Relaxed structures from a DFT study of an Al vacancy near the interface of Si3N4 on the polar faces of Al0.25Ga0.75N

They can include metastable forms and reference structures, such as a clean host or a free molecule. Learned potentials proposed many of the starting structures, and made any amorphous part.

A periodic cell (Al19Ga55H21N146Si50, charge +1), relaxed in r2SCAN:
291
Lattice="11.4786 0 0 -0.4415 11.4701 0 -0.3003 -0.2072 23.7841" pbc="T T T"
H 7.622 10.19 0.045
N 0.035 6.681 0.53
N 9.154 4.451 0.677
N 9.956 1.07 0.774
N 6.976 1.996 0.794
N 3.793 2.723 0.816
N 0.749 3.655 0.812
N 6.074 5.038 0.769
N 2.14 8.917 0.813
N 4.283 11.074 0.755
N 3.113 5.792 0.94
N 8.27 7.377 0.92
N 5.23 8.046 0.914
N 10.543 9.663 0.904
N 7.524 10.384 1.037
Ga 8.716 2.584 1.291
Ga 10.101 7.777 1.347
Ga 6.63 0.265 1.395
Ga 5.7 3.228 1.405
Ga 10.946 4.841 1.415
Ga 1.784 6.982 1.367
Ga 2.485 4.094 1.458
Ga 7.816 5.577 1.461
Al 4.753 6.266 1.468
Ga 3.914 9.322 1.512
Ga 3.729 1.013 1.564
Ga 6.96 8.618 1.575
Al 0.744 9.782 1.589
Al 9.252 10.85 1.599
N 8.778 2.502 3.282
N 10.951 4.827 3.329
N 10.102 7.823 3.309
N 6.529 0.18 3.351
N 3.481 0.928 3.395
N 0.383 1.685 3.389
N 5.646 3.304 3.36
N 2.564 4.052 3.405
N 7.814 5.535 3.378
N 4.815 6.315 3.382
N 1.726 7.113 3.364
N 3.896 9.306 3.425
N 0.872 10.069 3.361
N 9.21 10.873 3.423
N 6.934 8.591 3.474
Ga 0.788 3.446 3.941
Al 3.03 5.811 3.938
Ga 1.65 0.468 3.998
Ga 10.137 1.245 3.973
Ga 6.997 1.996 3.953
Ga 3.882 2.787 4.022
Ga 9.2 4.271 3.98
Al 6.079 5.044 3.992
Ga -0.038 6.569 4.014
Ga 8.323 7.32 4.007
Al 5.212 8.049 4.041
Al 2.162 8.825 4.047
Ga 10.53 9.601 4.045
Ga 7.422 10.401 4.051
Ga 4.366 11.109 4.069
N 1.715 0.423 5.946
N 10.082 1.213 5.941
N 6.976 1.939 5.914
N 3.888 2.732 5.942
N 0.774 3.534 5.932
N 9.245 4.288 5.922
N 6.1 5.027 5.869
N 2.993 5.83 5.856
N 8.334 7.348 5.933
N 5.186 8.114 5.91
N 2.169 8.832 5.922
N -0.031 6.543 5.957
N 10.551 9.625 5.952
N 7.405 10.435 5.975
N 4.371 11.114 5.997
Ga 8.755 2.485 6.539
Ga 2.551 4.037 6.541
Al 10.984 4.779 6.538
Ga 7.868 5.54 6.519
Ga 4.766 6.301 6.538
Al 1.719 7.072 6.519
Ga 6.97 8.62 6.544
Al 6.544 0.204 6.573
Ga 3.458 0.95 6.605
Ga 0.382 1.728 6.568
Ga 5.665 3.245 6.554
Ga 10.113 7.842 6.576
Al 3.897 9.349 6.556
Ga 0.845 10.125 6.612
Ga 9.207 10.909 6.579
N 10.991 4.779 8.431
N 7.822 5.544 8.446
N 1.726 7.083 8.397
N 3.923 9.32 8.433
N 6.531 0.207 8.462
N 0.42 1.687 8.544
N 8.75 2.493 8.475
N 5.627 3.274 8.502
N 2.612 3.994 8.496
N 4.825 6.305 8.488
N 10.105 7.893 8.502
N 6.943 8.611 8.473
N 9.211 10.9 8.52
N 3.427 0.992 8.552
N 0.852 10.176 8.563
Ga 9.198 4.304 9.043
Ga -0.038 6.585 9.049
Ga 8.313 7.345 9.04
Ga 10.089 1.227 9.124
Ga 6.977 1.991 9.115
Al 3.898 2.75 9.126
Ga 0.84 3.504 9.148
Al 6.105 5.022 9.066
Ga 3.02 5.8 9.107
Al 5.221 8.078 9.051
Ga 2.158 8.839 9.14
Ga 7.426 10.398 9.106
Ga 4.307 11.123 9.098
Al 1.718 0.447 9.196
Ga 10.557 9.68 9.218
N 8.343 7.376 10.94
N 5.211 8.082 10.928
N 3.903 2.759 11.019
N 9.194 4.312 10.959
N 6.128 4.995 10.953
N 2.967 5.834 11.046
N -0.014 6.634 10.965
N 4.259 11.042 11.028
N 1.689 0.452 11.118
N 10.068 1.292 11.065
N 7.036 1.976 11.076
N 0.819 3.49 11.145
N 2.185 8.792 11.092
N 7.43 10.406 11.058
N 10.559 9.75 11.224
Ga 10.966 4.859 11.538
Ga 6.465 0.162 11.6
Al 8.784 2.578 11.58
Ga 5.67 3.227 11.645
Ga 7.858 5.615 11.594
Ga 4.784 6.268 11.562
Ga 10.101 7.895 11.612
Ga 6.984 8.593 11.573
Al 3.93 9.26 11.624
Ga 3.478 0.966 11.735
Al 0.348 1.704 11.669
Al 1.673 7.06 11.688
Ga 2.604 4.053 11.793
Ga 9.13 11.022 11.768
Ga 0.949 10.108 11.87
H 0.209 1.524 13.246
H 3.746 1.14 13.309
N 6.092 0.009 13.427
N 8.928 2.955 13.379
N 10.79 5.2 13.461
N 8.071 5.776 13.506
N 5.017 6.115 13.452
N 9.996 7.818 13.501
N 6.984 8.291 13.457
N 1.398 7.144 13.557
N 4.069 8.688 13.562
N 5.582 3.151 13.731
N 2.958 4.29 13.661
N 9.018 0.001 13.794
N 1.614 9.826 13.787
H 6.556 3.402 13.943
H -0.017 4.538 13.878
Si 9.141 4.568 13.938
Si 8.397 7.42 14.006
Si 5.497 7.621 14.044
H 4.266 9.624 13.955
Si -0.212 6.841 14.118
Si 4.563 4.666 14.21
H 0.457 2.678 14.282
Si 2.395 8.335 14.311
H 9.327 10.978 14.339
Si 5.608 1.352 14.441
Si 8.835 1.728 14.549
Si 6.958 11.189 14.483
N 0.565 3.397 15.011
N 7.263 1.391 15.143
Si 2.183 3.917 15.124
Si 0.938 10.615 15.065
N 1.565 0.819 15.322
N 10.704 10.656 15.447
N 9.193 4.317 15.607
N 10.107 1.845 15.726
N 3.389 2.766 15.71
N 8.464 7.867 15.71
N 4.664 0.484 15.768
N 5.69 7.663 15.755
N 6.59 10.188 15.79
N 4.724 4.866 15.938
N -0.383 6.797 15.868
Si -0.071 0.823 16.035
Si 10.619 3.465 16.018
N 2.812 8.051 16.006
Si 3.039 1.201 16.125
H 9.04 5.119 16.204
N 1.957 5.267 16.257
Si 7.035 8.597 16.286
Si 9.806 7.595 16.736
Si 4.377 7.948 16.747
N 1.296 10.043 16.714
Si 4.563 3.377 16.83
Si 5.265 10.881 16.767
H 6.433 2.078 16.911
Si 3.458 5.422 17.045
Si 0.501 5.766 17.003
Si -0.362 10.212 17.075
Si 2.507 9.183 17.431
N 4.242 9.596 17.381
N 11.068 4.234 17.455
N 5.721 2.399 17.576
H 6.784 6.094 17.719
N -0.127 0.341 17.751
N 2.593 1.385 17.769
N 10.313 8.94 17.753
N 9.384 6.462 17.943
N 6.843 0.144 18.016
N 4.062 6.726 17.954
N 7.076 8.779 17.999
N 3.528 4.038 18.053
H 2.027 0.653 18.17
H 8.717 2.201 18.292
N 0.593 6.763 18.445
Si 7.913 6.039 18.659
Si 7.366 10.38 18.7
N 9.574 2.239 18.842
Si 2.688 2.772 18.762
Si 10.023 3.927 18.865
Si 5.924 1.307 18.997
Si 10.342 0.731 19.084
N 8.326 4.47 19.199
Si 10.551 6.538 19.224
N 2.096 8.875 19.172
N 8.98 10.709 19.268
Si 10.109 9.336 19.448
Si 6.49 8.155 19.561
Si 4.257 6.311 19.673
N 4.98 -0.034 19.805
N 1.324 3.088 19.788
Si 1.594 7.297 19.784
N 10.895 4.993 19.918
N 3.801 2.329 19.976
N 5.407 4.938 20.042
N 2.556 5.897 20.126
N 7.491 6.909 20.121
N 4.883 7.958 20.123
N 6.63 9.786 20.147
N 6.386 2.509 20.24
N 9.892 7.82 20.156
N 2.14 0.348 20.331
Si 7.081 4.091 20.291
Si 1.104 4.691 20.447
N -0.042 9.934 20.424
Si 1.7 10.094 20.399
Si 3.766 0.767 20.628
Si 4.875 3.398 20.614
Si 4.773 9.762 20.63
N 10.989 1.043 20.729
Si 1.131 1.654 20.816
H -0.404 10.763 20.902
Si 8.692 7.447 21.323
N 0.691 7.397 21.411
H 0.135 8.252 21.366
N 3.12 9.899 21.514
Si 7.238 10.169 21.728
N 8.31 0.409 21.781
Si 9.789 1.383 21.936
H 7.494 1.005 21.955
N 7.31 4.366 22.037
N 0.747 4.831 22.149
N 9.525 6.084 22.223
N 8.214 8.847 22.174
N 5.524 10.19 22.247
N 4.038 0.956 22.323
N 10.038 3.072 22.344
N 4.47 3.663 22.274
N 1.609 2.257 22.384
H 5.413 6.172 22.419
Si -0.17 6.255 22.489
Si 8.921 4.452 22.68
Si 5.727 4.779 22.791
Si 4.036 10.844 22.767
Si 3.372 2.423 22.866
Si 0.347 3.361 22.934
N 10.171 0.518 23.469
H 1.876 8.67 23.574
H 7.916 7.31 23.691
H 4.969 7.89 23.677
H 10.142 9.527 23.669

A periodic cell (Al19Ga55H21N146Si50, net moment 3 μB), relaxed in r2SCAN:
291
Lattice="11.4786 0 0 -0.4415 11.4701 0 -0.3003 -0.2072 23.7841" pbc="T T T"
H 7.337 10.29 0.028
N 9.919 1.092 0.251
N 0.034 6.657 0.535
N 9.172 4.405 0.673
N 1.71 0.287 0.813
N 6.969 1.988 0.801
N 3.826 2.718 0.831
N 6.091 5.027 0.768
N 10.554 9.662 0.848
N 4.305 11.076 0.769
N 0.761 3.621 0.853
N 8.296 7.36 0.921
N 5.245 8.037 0.913
N 2.134 8.857 0.857
N 3.114 5.784 0.998
N 7.474 10.408 1.021
Ga 8.741 2.495 1.188
Ga 10.131 7.832 1.325
Al 9.261 10.957 1.311
Ga 6.543 0.271 1.402
Ga 3.404 0.925 1.434
Ga 5.675 3.199 1.397
Ga 2.517 4.072 1.45
Ga 10.962 4.849 1.398
Ga 7.838 5.557 1.443
Ga 1.787 7.012 1.367
Al 0.82 10.076 1.444
Al 4.77 6.263 1.459
Ga 6.985 8.622 1.546
Ga 3.902 9.323 1.487
N 8.863 2.488 3.219
N 9.27 10.977 3.227
N 10.971 4.818 3.325
N 10.108 7.832 3.292
N 0.861 10.111 3.328
N 6.515 0.205 3.357
N 3.422 0.952 3.36
N 5.669 3.31 3.36
N 2.55 4.022 3.413
N 7.83 5.535 3.368
N 4.831 6.325 3.381
N 1.729 7.117 3.375
N 3.897 9.32 3.415
N 6.96 8.621 3.455
Ga 10.251 1.278 3.928
Ga 7.032 2.002 3.907
Ga 9.21 4.272 3.942
Al 3.034 5.817 3.905
Ga 10.542 9.643 3.93
Ga 1.618 0.491 3.973
Ga 3.899 2.753 3.983
Ga 0.786 3.452 3.968
Al 6.091 5.05 3.976
Ga -0.028 6.59 3.995
Ga 8.335 7.334 3.976
Al 5.223 8.078 4.013
Al 2.143 8.858 3.999
Ga 7.468 10.454 3.961
Ga 4.327 11.142 4.021
N 3.001 5.838 5.84
N 1.696 0.457 5.924
N 10.118 1.228 5.894
N 7.002 1.954 5.883
N 3.902 2.74 5.923
N 0.777 3.532 5.931
N 9.255 4.293 5.895
N 6.11 5.039 5.858
N -0.028 6.552 5.945
N 8.339 7.355 5.911
N 5.194 8.131 5.891
N 2.166 8.852 5.896
N 10.541 9.646 5.877
N 7.431 10.458 5.911
N 4.369 11.132 5.97
Al 6.554 0.214 6.519
Ga 8.772 2.494 6.505
Ga 5.679 3.252 6.524
Ga 2.576 4.047 6.517
Al 10.983 4.796 6.52
Ga 7.878 5.551 6.494
Ga 4.776 6.317 6.511
Al 1.726 7.089 6.487
Ga 10.116 7.867 6.531
Ga 6.983 8.643 6.498
Al 3.897 9.366 6.521
Ga 9.219 10.918 6.536
Ga 3.463 0.963 6.574
Ga 0.387 1.739 6.593
Ga 0.832 10.134 6.561
N 6.54 0.214 8.423
N 8.763 2.498 8.448
N 10.997 4.787 8.416
N 7.832 5.551 8.429
N 1.732 7.094 8.377
N 6.95 8.626 8.441
N 3.926 9.33 8.408
N 3.428 0.999 8.53
N 0.423 1.698 8.55
N 5.636 3.28 8.483
N 2.617 4.004 8.48
N 4.832 6.314 8.47
N 10.111 7.91 8.471
N 0.85 10.188 8.527
N 9.217 10.914 8.488
Ga 9.204 4.309 9.027
Al 6.111 5.03 9.045
Ga -0.034 6.601 9.024
Ga 8.318 7.358 9.011
Al 5.227 8.089 9.024
Ga 10.088 1.233 9.115
Ga 6.985 1.996 9.087
Al 3.904 2.756 9.103
Ga 0.848 3.519 9.139
Ga 3.026 5.813 9.087
Ga 2.16 8.853 9.114
Ga 7.432 10.408 9.079
Ga 4.316 11.132 9.067
Al 1.724 0.45 9.179
Ga 10.561 9.691 9.192
N 9.198 4.313 10.948
N 6.132 5.001 10.938
N -0.013 6.642 10.946
N 8.346 7.382 10.919
N 5.214 8.088 10.91
N 3.907 2.765 11.001
N 2.969 5.841 11.033
N 7.434 10.412 11.04
N 4.267 11.049 11.005
N 1.692 0.453 11.099
N 10.07 1.295 11.056
N 7.042 1.981 11.058
N 0.822 3.497 11.135
N 2.184 8.805 11.078
N 10.561 9.755 11.208
Ga 10.969 4.868 11.527
Ga 6.469 0.168 11.589
Al 8.788 2.58 11.577
Ga 5.674 3.23 11.63
Ga 7.863 5.621 11.579
Ga 4.787 6.273 11.552
Ga 10.101 7.9 11.6
Ga 6.986 8.597 11.559
Al 3.932 9.267 11.606
Ga 3.481 0.969 11.713
Al 0.354 1.707 11.655
Al 1.673 7.07 11.675
Ga 2.608 4.059 11.784
Ga 9.132 11.025 11.76
Ga 0.948 10.115 11.87
H 0.226 1.511 13.232
H 3.726 1.127 13.289
N 6.097 0.014 13.419
N 8.941 2.951 13.381
N 5.012 6.114 13.449
N 6.981 8.287 13.445
N 10.793 5.206 13.451
N 8.075 5.775 13.494
N 1.395 7.154 13.545
N 9.993 7.821 13.492
N 4.061 8.696 13.552
N 5.579 3.148 13.723
N 2.956 4.283 13.654
N 9.024 -0.001 13.799
N 1.581 9.833 13.807
H 6.552 3.399 13.938
H -0.016 4.54 13.871
Si 9.147 4.57 13.932
H 4.262 9.63 13.947
Si 8.396 7.42 14.004
Si 5.491 7.623 14.04
Si -0.213 6.846 14.115
Si 4.558 4.662 14.209
H 0.449 2.658 14.289
Si 2.385 8.345 14.314
Si 5.608 1.349 14.446
H 9.325 10.976 14.351
Si 6.959 11.188 14.482
Si 8.841 1.726 14.56
N 0.555 3.395 14.998
N 7.264 1.39 15.142
Si 2.175 3.908 15.118
Si 0.903 10.609 15.1
N 1.532 0.811 15.363
N 10.675 10.653 15.514
N 9.202 4.325 15.6
N 3.373 2.748 15.704
N 8.464 7.863 15.71
N 4.66 0.473 15.766
N 10.099 1.843 15.758
N 5.687 7.662 15.751
N 6.588 10.183 15.786
N 4.711 4.846 15.94
N -0.383 6.8 15.866
Si 10.619 3.464 16.023
N 2.806 8.052 16.003
Si -0.095 0.814 16.117
Si 3.024 1.187 16.138
H 9.047 5.121 16.205
N 1.95 5.263 16.242
Si 7.035 8.594 16.292
Si 9.805 7.592 16.747
Si 4.369 7.937 16.745
N 1.285 10.028 16.741
Si 4.54 3.356 16.837
Si 5.266 10.872 16.775
H 6.43 2.081 16.926
Si 3.443 5.405 17.049
Si 0.5 5.761 17.005
Si -0.367 10.205 17.138
N 4.242 9.584 17.383
N 11.074 4.22 17.462
Si 2.505 9.173 17.456
N 5.701 2.381 17.58
H 6.808 6.06 17.694
N -0.144 0.324 17.837
N 2.594 1.365 17.784
N 10.296 8.928 17.786
N 9.397 6.444 17.941
N 4.056 6.711 17.948
N 6.847 0.13 18.026
N 7.082 8.775 18.004
N 3.495 4.016 18.05
H 2.051 0.624 18.201
H 8.767 2.15 18.405
N 0.605 6.757 18.441
Si 7.927 6.003 18.648
Si 7.369 10.37 18.727
Si 2.671 2.745 18.791
N 9.63 2.215 18.94
Si 10.056 3.897 18.898
Si 5.911 1.288 19.007
Si 10.364 0.701 19.241
N 8.35 4.438 19.191
Si 10.567 6.522 19.227
N 2.1 8.863 19.192
N 8.974 10.688 19.346
Si 10.108 9.311 19.489
Si 6.498 8.131 19.565
Si 4.268 6.284 19.672
N 4.978 -0.055 19.809
N 1.303 3.039 19.82
Si 1.604 7.279 19.798
N 10.922 4.984 19.927
N 3.822 2.311 19.97
N 5.426 4.91 20.017
N 2.566 5.873 20.128
N 7.497 6.873 20.103
N 4.891 7.931 20.12
N 6.406 2.48 20.236
N 9.895 7.786 20.168
N 6.634 9.762 20.165
Si 7.111 4.055 20.292
N 2.142 0.335 20.351
N -0.037 9.905 20.444
Si 1.704 10.081 20.445
Si 1.116 4.657 20.478
Si 3.772 0.751 20.646
Si 4.897 3.379 20.614
Si 4.768 9.74 20.646
N 10.979 0.971 20.939
Si 1.13 1.611 20.913
H -0.398 10.688 21
Si 8.696 7.383 21.324
N 0.702 7.378 21.413
H 0.164 8.245 21.377
N 3.137 9.883 21.522
Si 7.231 10.078 21.767
N 8.337 0.318 21.945
N 7.352 4.327 22.032
H 7.517 0.903 22.15
N 0.767 4.831 22.177
N 9.544 6.042 22.216
N 8.198 8.758 22.182
N 4.074 0.95 22.328
Si 9.812 1.302 22.275
N 4.514 3.655 22.27
N 5.521 10.147 22.258
N 1.686 2.323 22.392
N 10.113 3.051 22.368
H 5.48 6.149 22.399
Si -0.158 6.245 22.504
Si 8.966 4.411 22.683
Si 5.771 4.756 22.797
Si 4.037 10.83 22.799
Si 3.417 2.426 22.889
Si 0.388 3.354 22.962
N 0.707 11.245 23.364
H 1.873 8.664 23.617
H 10.254 9.457 23.607
H 7.939 7.304 23.693
H 4.978 7.881 23.676

A periodic cell (Al19Ga55H21N146Si50, net moment 3 μB), relaxed in r2SCAN:
291
Lattice="11.4786 0 0 -0.4415 11.4701 0 -0.3003 -0.2072 23.7841" pbc="T T T"
H 7.424 10.342 0.007
N 9.969 1.163 0.306
N 0.046 6.719 0.512
N 9.173 4.436 0.666
N 6.982 2.019 0.808
N 3.783 2.685 0.847
N 0.766 3.708 0.847
N 6.093 5.04 0.768
N 2.151 8.947 0.84
N 10.664 9.805 0.821
N 4.332 11.081 0.766
N 8.342 7.407 0.912
N 5.277 8.057 0.902
N 3.13 5.839 0.968
N 7.517 10.436 1.008
Ga 8.794 2.491 1.149
Ga 1.795 7.063 1.341
Ga 10.178 7.93 1.295
Al 9.298 11.075 1.28
Ga 6.585 0.296 1.381
Ga 5.675 3.202 1.393
Ga 2.526 4.122 1.418
Ga 10.948 4.91 1.379
Ga 7.853 5.592 1.425
Al 4.79 6.29 1.445
Ga 3.377 0.869 1.451
Ga 7.019 8.661 1.523
Ga 3.945 9.336 1.487
Al 0.909 10.228 1.48
N 0.694 1.284 2.126
N 8.822 2.529 3.224
N 9.262 10.966 3.222
N 6.556 0.216 3.347
N 10.966 4.879 3.313
N 10.133 7.889 3.27
N 0.914 10.117 3.345
N 3.504 0.952 3.385
N 0.448 1.687 3.362
N 5.669 3.336 3.356
N 2.6 4.074 3.39
N 7.843 5.567 3.356
N 4.852 6.348 3.37
N 1.75 7.134 3.357
N 6.975 8.631 3.438
N 3.926 9.33 3.416
Ga 7.02 2.03 3.895
Ga 0.835 3.608 3.938
Ga 9.212 4.299 3.934
Al 3.067 5.848 3.895
Ga 10.561 9.68 3.93
Ga 7.483 10.446 3.95
Ga 10.049 1.245 3.954
Ga 3.916 2.78 3.979
Al 6.109 5.073 3.964
Ga -0.019 6.641 3.979
Ga 8.359 7.361 3.955
Al 5.25 8.088 4.008
Al 2.18 8.849 3.999
Ga 4.397 11.143 4.025
Ga 1.81 0.382 4.087
N 3.016 5.852 5.833
N 10.123 1.24 5.893
N 7.009 1.966 5.882
N 3.911 2.752 5.922
N 0.788 3.546 5.894
N 9.266 4.309 5.891
N 6.125 5.053 5.85
N -0.012 6.571 5.933
N 8.359 7.372 5.897
N 5.214 8.14 5.887
N 2.187 8.86 5.897
N 10.566 9.665 5.879
N 7.45 10.466 5.908
N 1.731 0.455 5.983
N 4.394 11.139 5.977
Al 6.576 0.223 6.523
Ga 8.774 2.514 6.508
Ga 5.692 3.268 6.521
Ga 2.588 4.06 6.513
Al 10.995 4.811 6.508
Ga 7.892 5.569 6.487
Ga 4.791 6.327 6.508
Al 1.741 7.097 6.487
Ga 10.131 7.881 6.528
Ga 7 8.653 6.497
Al 3.918 9.373 6.524
Ga 9.233 10.923 6.545
Ga 3.505 0.977 6.601
Ga 0.4 1.756 6.576
Ga 0.85 10.125 6.592
N 6.554 0.22 8.427
N 8.772 2.506 8.448
N 11.008 4.794 8.405
N 7.842 5.56 8.423
N 1.742 7.1 8.376
N 6.961 8.632 8.44
N 3.937 9.335 8.411
N 3.446 1.007 8.545
N 0.432 1.706 8.534
N 5.646 3.288 8.481
N 2.625 4.009 8.474
N 4.841 6.32 8.467
N 10.121 7.917 8.468
N 0.862 10.189 8.544
N 9.23 10.919 8.492
Ga 9.214 4.317 9.022
Al 6.122 5.037 9.043
Ga -0.025 6.606 9.022
Ga 8.329 7.364 9.011
Al 5.237 8.093 9.026
Ga 10.099 1.24 9.114
Ga 6.993 2.003 9.09
Al 3.916 2.767 9.109
Ga 0.856 3.525 9.136
Ga 3.036 5.817 9.087
Ga 2.174 8.854 9.124
Ga 7.443 10.412 9.084
Ga 4.332 11.134 9.075
Al 1.735 0.457 9.178
Ga 10.569 9.694 9.204
N 9.203 4.313 10.943
N 6.138 5.002 10.936
N -0.009 6.643 10.943
N 8.352 7.384 10.917
N 5.218 8.087 10.911
N 3.913 2.77 11.004
N 2.973 5.841 11.032
N 7.439 10.412 11.043
N 4.273 11.048 11.009
N 1.697 0.456 11.097
N 10.076 1.295 11.053
N 7.046 1.982 11.059
N 0.826 3.497 11.13
N 2.19 8.805 11.084
N 10.565 9.757 11.214
Ga 10.973 4.868 11.527
Ga 6.474 0.169 11.595
Al 8.793 2.58 11.575
Ga 5.68 3.233 11.637
Ga 7.869 5.621 11.576
Ga 4.792 6.271 11.554
Ga 10.105 7.9 11.603
Ga 6.989 8.596 11.561
Al 3.938 9.267 11.613
Ga 3.486 0.971 11.714
Al 0.36 1.708 11.656
Al 1.676 7.069 11.677
Ga 2.611 4.059 11.786
Ga 9.136 11.027 11.767
Ga 0.953 10.117 11.876
H 0.231 1.503 13.23
H 3.722 1.126 13.29
N 6.091 0.007 13.421
N 8.94 2.943 13.38
N 10.792 5.197 13.448
N 6.975 8.277 13.444
N 8.073 5.767 13.489
N 5.006 6.104 13.45
N 1.391 7.149 13.544
N 9.99 7.814 13.492
N 4.056 8.69 13.553
N 5.575 3.141 13.726
N 2.95 4.273 13.657
N 9.018 -0.007 13.8
N 1.573 9.831 13.811
H -0.02 4.53 13.872
Si 9.145 4.563 13.931
H 6.546 3.392 13.95
Si 8.392 7.412 14.002
Si 5.484 7.614 14.04
H 4.26 9.622 13.954
Si -0.217 6.837 14.115
Si 4.551 4.653 14.215
H 0.439 2.643 14.291
Si 2.379 8.34 14.315
H 9.319 10.972 14.357
Si 5.599 1.34 14.452
Si 6.953 11.181 14.487
Si 8.834 1.721 14.562
N 0.544 3.386 14.994
N 7.257 1.383 15.145
Si 2.165 3.893 15.118
Si 0.888 10.602 15.105
N 1.516 0.803 15.375
N 10.661 10.643 15.521
N 9.195 4.314 15.597
N 3.362 2.732 15.705
N 5.678 7.649 15.749
N 8.455 7.85 15.705
N 4.649 0.46 15.768
N 10.09 1.831 15.76
N 6.579 10.171 15.785
N 4.699 4.83 15.946
N -0.394 6.781 15.862
Si 10.61 3.451 16.023
N 2.798 8.04 16
Si -0.111 0.8 16.136
Si 3.011 1.174 16.147
H 9.033 5.103 16.208
N 1.939 5.248 16.24
Si 7.025 8.58 16.29
Si 9.793 7.573 16.743
Si 4.36 7.92 16.746
N 1.273 10.015 16.741
Si 4.525 3.339 16.844
Si 5.256 10.858 16.778
H 6.413 2.064 16.937
Si 0.488 5.742 17.002
Si 3.428 5.387 17.054
Si -0.38 10.19 17.143
Si 2.495 9.159 17.448
N 4.232 9.568 17.381
N 11.064 4.2 17.464
N 5.682 2.362 17.589
H 6.79 6.04 17.694
N 2.577 1.349 17.794
N 10.29 8.903 17.779
N -0.16 0.305 17.855
N 9.381 6.421 17.932
N 4.041 6.694 17.948
N 6.831 0.113 18.031
N 7.065 8.752 17.998
N 3.473 3.997 18.053
H 2.005 0.618 18.19
N 0.591 6.739 18.433
H 8.724 2.13 18.47
Si 7.911 5.985 18.647
Si 7.351 10.346 18.727
Si 2.647 2.729 18.803
Si 10.037 3.876 18.901
Si 5.898 1.268 19.017
N 9.618 2.196 18.95
N 8.328 4.418 19.19
Si 10.551 6.502 19.217
N 2.09 8.844 19.181
Si 10.335 0.677 19.272
N 8.959 10.654 19.329
Si 10.09 9.288 19.481
Si 6.475 8.108 19.561
Si 4.248 6.264 19.677
N 4.951 -0.068 19.811
N 1.277 3.017 19.838
Si 1.591 7.258 19.785
N 10.904 4.969 19.92
N 3.785 2.301 19.992
N 5.398 4.893 20.029
N 2.546 5.851 20.121
N 7.482 6.857 20.1
N 4.868 7.907 20.121
N 6.376 2.47 20.242
N 9.883 7.764 20.156
N 6.603 9.733 20.152
Si 7.087 4.041 20.296
N 2.11 0.315 20.372
N -0.054 9.885 20.441
Si 1.69 10.058 20.425
Si 1.09 4.64 20.477
Si 3.742 0.737 20.649
Si 4.872 3.361 20.63
Si 4.754 9.718 20.647
Si 1.081 1.589 20.924
H -0.417 10.713 20.935
N 10.946 0.928 20.98
Si 8.684 7.381 21.318
N 0.695 7.365 21.395
H 0.144 8.223 21.353
N 3.109 9.866 21.528
Si 7.233 10.104 21.736
N 8.287 0.303 21.83
N 7.329 4.329 22.032
H 7.468 0.861 22.089
N 0.751 4.81 22.173
N 9.537 6.042 22.208
N 8.198 8.768 22.16
N 5.507 10.126 22.248
N 4.041 0.929 22.333
N 4.484 3.633 22.291
Si 9.715 1.264 22.356
N 1.619 2.244 22.441
N 10.076 3.05 22.355
H 5.434 6.136 22.394
Si -0.164 6.239 22.487
Si 8.954 4.411 22.671
Si 5.748 4.75 22.796
Si 4.043 10.818 22.793
Si 3.38 2.395 22.903
Si 0.329 3.337 22.967
H 1.913 8.724 23.601
H 10.334 9.566 23.58
H 7.976 7.349 23.683
H 5.005 7.911 23.665
